InGaZnO$_{4}$ (space group P2/m), oxygen self-interstitial, Ga/Zn row ordering, q = -2 / r²SCAN / Bader charge on a single Zn atom at 2.5 Å from the defect centre: 1.35 e / mean Bader charge per atom for 2 O atoms lying 2.5 Å from the defect center: -1.31 e / mean Bader charge per atom for 2 O atoms lying 2.6 Å from the defect center: -1.31 e / Bader charge on a single Ga atom at 2.6 Å from the defect centre: 1.94 e / Bader charge on a single O atom at 3.3 Å from the defect centre: -1.31 e / mean Bader charge per atom for 2 O atoms lying 3.5 Å from the defect center: -1.31 e
wurtzite ZnO (space group P63mc), Cu on Zn's site next to In on Zn's site, charge 0 / r²SCAN / Bader charge on a single Zn atom at 3.8 Å from the defect centre: 1.27 e / mean Bader charge per atom for 2 Zn atoms lying 4.0 Å from the defect center: 1.27 e / mean Bader charge per atom for 2 Zn atoms lying 4.3 Å from the defect center: 1.27 e / Bader charge on a single O atom at 4.4 Å from the defect centre: -1.27 e / Bader charge on a single Zn atom at 4.6 Å from the defect centre: 1.27 e